Simulation summary

We ran r2SCAN meta-GGA on AgInF4 in P21/c and found that its elastic constant (C44) is 38.1 GPa, its elastic constant (C55) is 12.5 GPa, its elastic constant (C66) is 28.2 GPa, its elastic constant (C15) is 9.9 GPa, its elastic constant (C25) is 7.9 GPa and its elastic constant (C35) is 16.6 GPa. When TbHg₃ in P6₃/mmc is calculated with r2SCAN meta-GGA, the volume is 23.4 Å³ per atom. We ran r²SCAN+U on Ce2O2IBr in P4mm and found that its magnetisation is 0.16 T. When MgRuZn₄ in Immm is calculated with r2SCAN meta-GGA, the reflectance (450 nm) is 51 %, the reflectance (550 nm) is 47 %, the reflectance (633 nm) is 47 % and the reflectance (650 nm) is 46 %.